Q: What does r2SCAN+rVV10 give for polar orthorhombic (Pca21) ZrO2 with Y on 6.25% of the cation sites and H on 3.12% of the anion sites (stress-free, one quasi-random Zr30Y2O62H2 cell)?
A: The average AIM (Bader) charge of Y is 2.23 e, the average AIM (Bader) charge of Zr is 2.68 e, the average AIM (Bader) charge of O is -1.35 e and the average AIM (Bader) charge of H is -0.66 e.

Q: What does r2SCAN+rVV10 give for vacancy-compensated Y-doped HfO₂ in the antipolar Pbca structure, 6.25% Y on cation sites, 1.56% V_O on O sites (Hf₃₀Y₂O₆₃ SQS supercell, one configuration, matched to the polar phase's (001) plane at +1% biaxial strain, own lowest-energy orientation)?
A: The average AIM (Bader) charge of Y is 2.25 e, the average AIM (Bader) charge of Hf is 2.73 e and the average AIM (Bader) charge of O is -1.37 e.